According to transition-state theory on r2SCAN+rVV10 (no better than guessing on published processes), the initial uptake of Mo(CO)6 after the inhibitor hexafluoroacetylacetone (enol) (100 Pa; a full layer wherever it stays) on bare Mo(110) versus amorphous SiO2 with 4.1 OH per nm² (precursor at 10 Pa) (remark: this method missed its lab check on sticking probabilities; first steps on ideal surfaces, not a film's selectivity; one patch of a glass that a learned potential made; the slab has a lower form; this approach missed its lab check on selectivity; uptake on Mo(110) is rough) has a log10 of the uptake rate on Mo(110) over that on SiO2 (150 °C) of -30.6, a log10 of the uptake rate on Mo(110) over that on SiO2 (250 °C) of -25.0 and a log10 of the uptake rate on Mo(110) over that on SiO2 (350 °C) of -21.2.